When an In atom (with a share of the trapped electrons; neighbours O at 2.10, 2.13, 2.16 and 2.35 Å; nearest metal In at 2.83 Å; 3.87 Å from the defect) at interstitial H (charge -1; as a hydroxyl; nearest metals Ga at 2.4 Å, In at 2.8 Å, In at 3.0 Å, In at 3.1 Å and In at 3.1 Å) in amorphous In-Ga-Zn oxide (In:Ga:Zn = 10:1:1) is calculated with r2SCAN ΔSCF (remark: not checked against measurements; a learned potential made the glass; metals trap two of the electrons, and in HSE06 such forms are almost never as stable as charge +1; includes a lasting rearrangement of the glass; without the cell's charged background, about 0.2 eV higher per unit of positive charge), the In 3d core-level shift (CLS) from the mean In binding energy in the pristine film is -0.12 eV.
We ran RPBE//r2SCAN+rVV10 on the etch step (*N)2(*NH)Si(NH2) + H2O(g) → (*N)2Si(NH2)(OH)···*NH2 (H2O adding across the Si-N back bond (to *NH)) on β-Si3N4(0001) with a NH2 coverage of 6.0 nm⁻² and a NH coverage of 6.0 nm⁻² (in-plane supercell area: 1.50 nm2) (remark: not checked against measurements) and found that its initial-state adsorption energy E_ads (negative values indicate binding) is -0.13 eV and its energy of reaction, separated reactants to product is 1.69 eV.